Simulation summary

r2SCAN predicts that Tb2Ir3In (R-3m) has an E<sub>form</sub> of -0.7 eV atom⁻¹.

r2SCAN gives Ag<sub>2</sub>Sr<sub>5</sub>O<sub>8</sub> (I4/mmm, No. 139) an E<sub>form</sub> of -2.1 eV atom⁻¹.

r2SCAN+rVV10 predicts that ScTiNCl2 (P3m1) has an E<sub>form</sub> of -2.1 eV atom⁻¹.

r2SCAN predicts that AuAg<sub>2</sub>I<sub>3</sub> (C2, No. 5) has an E<sub>form</sub> of -0.2 eV atom⁻¹.

r2SCAN gives SrIr2S4 (C2/m) an E<sub>form</sub> of -1.0 eV atom⁻¹.

r2SCAN predicts that Rh3InH (Pm-3m) has an E<sub>form</sub> of -0.2 eV atom⁻¹.

PBE gives ThAu2Ge2 (I4/mmm) an E<sub>form</sub> of -0.5 eV atom⁻¹.

r2SCAN gives In<sub>2</sub>Pd<sub>2</sub>Mg (P-3m1, No. 164) an E<sub>form</sub> of -0.6 eV atom⁻¹.

r2SCAN+rVV10 predicts that LiLaSn2 (Cmcm) has an E<sub>form</sub> of -0.7 eV atom⁻¹.

r2SCAN gives Rh<sub>2</sub>ScLu (Fm-3m, No. 225) an E<sub>form</sub> of -1.0 eV atom⁻¹.

r2SCAN+rVV10 predicts that BiNa<sub>3</sub>Te<sub>4</sub> (I-43m, No. 217) has an E<sub>form</sub> of -0.6 eV atom⁻¹.

r2SCAN predicts that Nb<sub>2</sub>MgCa<sub>3</sub>O<sub>9</sub> (P3c1, No. 158) has an E<sub>form</sub> of -3.2 eV atom⁻¹.

r2SCAN gives Al<sub>5</sub>NiSc (P4/mmm, No. 123) an E<sub>form</sub> of -0.5 eV atom⁻¹.

r2SCAN gives AlFeIr<sub>2</sub> (P4/mmm, No. 123) an E<sub>form</sub> of -0.6 eV atom⁻¹.

HSE06+D3 gives Bi2S2ICl (Pmm2) an E<sub>form</sub> of -0.5 eV atom⁻¹.

r2SCAN+D4 predicts that Cd<sub>2</sub>SeCl<sub>2</sub> (P-3m1, No. 164) has an E<sub>form</sub> of -1.1 eV atom⁻¹.